{"formula": "B2 AlCo", "xc": "r2SCAN meta-GGA", "highest magnetic moment on any atom [μ_B]": 0.59, "magnetization [T]": 0.00, "spin polarization ratio at the Fermi energy (absolute value) [%]": 0.00, "lowest energy among non-FM spin configurations, referenced to FM [meV per magnetic atom]": -21.2}
{"formula": "Sb(AsF6)(OH)Cl3", "sg": "Pnma", "xc": "r²SCAN+rVV10", "V/N [Å^3/atom]": 17.3}
{"formula": "chalcopyrite ZnSiAs2", "sg": "I-42d", "xc": "the RPA on a second structure type (on r²SCAN's orbitals)", "random phase approximation (RPA) energy difference, α-NaFeO2-type minus given structure [meV per atom]": 363, "unsigned energy difference vs. the polymorph isostructural with α-NaFeO2 (RPA) [meV per atom]": 363}
{"formula": "monoclinic Nd5O12Ru2", "sg": "No. 12", "xc": "r2SCAN meta-GGA", "rigidity modulus [GPa]": 65, "Young's modulus [GPa]": 171}
{"formula": "CsMgBr3", "sg": "P63/mmc", "case": "(21-30) surface", "xc": "r²SCAN+rVV10", "E_surf [J m-2]": 0.24}
{"formula": "orthorhombic GeLuRh", "sg": "No. 62", "xc": "r²SCAN+rVV10", "bulk modulus [GPa]": 144}
{"formula": "monoclinic LiNaTe2Zn", "sg": "No. 10", "xc": "G0W0 from r²SCAN (with r²SCAN's spin-orbit coupling added)", "computed direct bandgap Eg,dir (G0W0 with SOC) [eV]": 2.65, "computed G₀W₀+SOC gap difference Eg(direct) − Eg(fundamental) [eV]": 0.00}
{"formula": "FeB-type TiSi", "sg": "Pnma", "case": "no spin", "xc": "r2SCAN meta-GGA", "V/N [Å^3/atom]": 14.7}
{"formula": "MgSc2S4", "sg": "Fd-3m", "xc": "r2SCAN meta-GGA", "ρ [g/cc]": 2.66, "E_compound − E_competing phases [meV per atom]": -14, "cohesive energy per atom [eV per atom]": 5.15}
{"formula": "tetragonal AlGaTi", "sg": "No. 141", "xc": "r²SCAN+DMFT at 600 K with a fixed double counting", "percentage of magnetic-ion-derived states at the poorer edge of the DMFT gap Eg, reported as 0 if Eg is zero or set by a wide band [%]": 0.00}
{"formula": "(103)-oriented orthorhombic InPd4Si surface", "sg": "No. 62", "xc": "DFT (PBEsol)", "E_surf [J m-2]": 1.52}
{"formula": "orthorhombic P2Se5", "sg": "No. 43", "xc": "r²SCAN+rVV10", "ρ [g/cc]": 3.71, "E_compound − E_competing phases [meV per atom]": 50, "cohesive energy per atom [eV per atom]": 2.94}
{"formula": "tetragonal Ba2IrN2", "sg": "No. 139", "xc": "r²SCAN+DMFT at 600 K", "percentage of magnetic-ion-derived states at the poorer edge of the DMFT gap Eg, reported as 0 if Eg is zero or set by a wide band [%]": 0.00}
{"formula": "rhombohedral ordered Hg0.5Cd0.5Se0.5S0.5", "sg": "No. 160", "xc": "r2SCAN meta-GGA", "rigidity modulus [GPa]": 15, "Young's modulus [GPa]": 41}
{"formula": "tetragonal CaN2", "sg": "No. 139", "xc": "r2SCAN meta-GGA", "heat of formation [eV per atom]": -0.65}
{"formula": "(10-1)-oriented monoclinic AlAsIn2Se3 surface", "sg": "No. 8", "xc": "r²SCAN+rVV10", "E_surf [J m-2]": 0.54}
{"formula": "orthorhombic CsNa2Sb", "sg": "No. 59", "xc": "r²SCAN+rVV10", "ρ [g/cc]": 3.28, "E_compound − E_competing phases [meV per atom]": 5, "cohesive energy per atom [eV per atom]": 2.02}
{"formula": "hexagonal CaNi5", "sg": "No. 191", "xc": "r2SCAN meta-GGA", "heat of formation [eV per atom]": -0.08}
{"formula": "tetragonal B2Co5Mn2Si", "sg": "No. 127", "xc": "r2SCAN meta-GGA", "bulk modulus [GPa]": 235}
{"formula": "orthorhombic Ba2O7Ta2", "sg": "No. 63", "xc": "derived from G0W0 from HSE06", "ΔEg (G₀W₀ − HSE06) [eV]": 0.87}
{"formula": "(110)-oriented orthorhombic Ga3Ir2La surface", "sg": "No. 63", "xc": "r2SCAN meta-GGA", "E_surf [J m-2]": 1.37}
{"formula": "InAsSe", "sg": "Pbam", "xc": "HSE06 hybrid DFT", "computed direct gap Eg^dir [eV]": 1.51}
{"formula": "cubic Ba2CdO6Ru", "sg": "No. 225", "case": "u: 8.1, double counting: following, bands: pbesol, kelvin: 600", "xc": "PBEsol+DMFT at 600 K with U = 8.1 eV, paramagnetic", "paramagnetic DMFT band gap [eV]": 0.0, "DMFT mass enhancement 1/Z": 2.28, "Sommerfeld constant per formula unit calculated within DMFT [mJ/(mol K²)]": 64.9, "maximum persistent local magnetic moment along one axis in the paramagnetic state (DMFT) [μ_B]": 1.51, "maximum instantaneous local moment along a single axis (DMFT) [μ_B]": 2.148}
{"formula": "(113)-oriented orthorhombic BCoFe surface", "sg": "No. 69", "xc": "r2SCAN meta-GGA", "vacuum work function [eV]": 4.73}